Calculated properties

monoclinic Ir4AlIn2Sn3 in P2/m, No. 10 by r2SCAN -> mean In–neighbor distance (6 nearest neighbors) 2.849 Å, mean Al–neighbor distance (6 nearest neighbors) 2.628 Å
monoclinic Zn2Al2InMnS8 in C2/m, No. 12 by r2SCAN -> mean In–neighbor distance (6 nearest neighbors) 2.574 Å, mean Al–neighbor distance (6 nearest neighbors) 2.429 Å
monoclinic InGa3Sb4Se4Te8 in Pm, No. 6 by rev-vdW-DF2 -> mean In–neighbor distance (6 nearest neighbors) 2.916 Å, mean Ga–neighbor distance (6 nearest neighbors) 2.942 Å
monoclinic InTaO4 in C2/m, No. 12 by r2SCAN -> mean In–neighbor distance (6 nearest neighbors) 2.182 Å